Computed values

Zr2NbGe (P4/mmm) by DFT (r2SCAN) → Fermi-level DOS projected onto Zr 4d orbitals (per eV per Zr atom) 0.84, Fermi-level DOS projected onto Nb 4d orbitals (per eV per Nb atom) 1.07, Fermi-level DOS projected onto Ge 4s orbitals (per eV per Ge atom) 0.017, Fermi-level DOS projected onto Ge 4p orbitals (per eV per Ge atom) 0.31
KSeBr3 (#11) by r2SCAN+rVV10 → E_above_hull 70 meV/atom, cohesive energy per atom 2.46 eV atom⁻¹, crystal density 3.75 g/cm3
Ti3NbC2 (#166) by DFT (r2SCAN) → closest Ti–C contact distance 2.11 angstrom, closest Nb–C contact distance 2.14 angstrom
Sr2ZrNbO6 (#225) by DFT (r2SCAN) → calculated electronic band gap 0.00 eV